DFT results

PBEsol on rescaled r²SCAN geometries gives F_i in tetragonal Nb4N3 in I4/mmm, tetragonal (another low site, F next to 6 Nb and 12 N, 2.07 Å from the nearest ideal Nb site) (remark: not checked against measurements; the lowest interstitial has a host atom off its site, which may take a high barrier to reach) an energy relative to the most stable r2SCAN site (F with 6 Nb and 6 N neighbors, host N displaced off the lattice sites) excluding zero-point energy of 0.34 eV.
RPBE on rescaled r²SCAN geometries gives interstitial P in ZrSi2 in Cmcm (another low site, P takes a site of Si and pushes that atom out, P next to 3 Si and 4 Zr, host Si displaced off the lattice sites, 0.36 Å from the nearest ideal Si site) (remark: not checked against measurements) a ΔE vs. r2SCAN ground-state site (P coordinated by 3 Si + 4 Zr, off-site host Si), excl. ZPE of 0.07 eV.
PBEsol on rescaled r²SCAN geometries gives interstitial Cl in Nb2N in P-31m (another low site, Cl next to 6 Nb and 1 N, host N displaced off the lattice sites, 2.07 Å from the nearest ideal Nb site) (remark: not checked against measurements; the lowest interstitial has a host atom off its site, which may take a high barrier to reach) an energy relative to the most stable r2SCAN site (Cl with 6 Nb and 1 N neighbors, host N displaced off the lattice sites) excluding zero-point energy of 0.04 eV.
RPBE on rescaled r²SCAN geometries gives I_i in orthorhombic TiSi in Pnma, orthorhombic (another low site, I takes a site of Si and pushes that atom out, I next to 7 Ti and 4 Si, host Si displaced off the lattice sites, 0.10 Å from the nearest ideal Si site) (remark: not checked against measurements; the lowest interstitial has a host atom off its site, which may take a high barrier to reach; the small cell strains the interstitial, raising its energy) an energy relative to the most stable r2SCAN site (I with 7 Ti and 4 Si neighbors, host Si displaced off the lattice sites) excluding zero-point energy of 0.10 eV.
RPBE on rescaled r²SCAN geometries gives O_i in hexagonal Ta5N6 in P6_3/mcm, hexagonal (another low site, O next to 4 Ta and 6 N, 1.79 Å from the nearest ideal Ta site) (remark: not checked against measurements; the real crystal is probably full of vacancies, unlike this ideal one) a ZPE-uncorrected site energy measured from the r2SCAN-preferred oxygen site (coordination of 3 Ta and 4 N) of 0.12 eV.
RPBE on rescaled r²SCAN geometries predicts that P_i in orthorhombic TiSi2 in Cmcm, orthorhombic (another low site, P takes a site of Si and pushes that atom out, P next to 3 Si and 4 Ti, host Si displaced off the lattice sites, 0.35 Å from the nearest ideal Si site) (remark: not checked against measurements; the lowest interstitial has a host atom off its site, which may take a high barrier to reach) has a ΔE vs. r2SCAN ground-state site (P coordinated by 2 Si + 6 Ti, off-site host Si), excl. ZPE of 0.09 eV.
PBEsol on rescaled r²SCAN geometries predicts that interstitial H in Ta4N5 in I4/m (another low site, H next to 1 N, 1.22 Å from the nearest ideal N site) (remark: not checked against measurements) has an energy relative to the most stable r2SCAN site (H with 1 N neighbors) excluding zero-point energy of -0.06 eV.
RPBE on rescaled r²SCAN geometries predicts that interstitial N in TiC in Fm-3m (another low site, N takes a site of C and pushes that atom out, N next to 6 Ti and 1 C, host C displaced off the lattice sites, 0.17 Å from the nearest ideal C site) (remark: not checked against measurements; the lowest interstitial has a host atom off its site, which may take a high barrier to reach) has an energy above the r2SCAN most stable configuration, 6-fold Ti-coordinated N with host C shifted from its lattice positions, ZPE not included of 0.18 eV.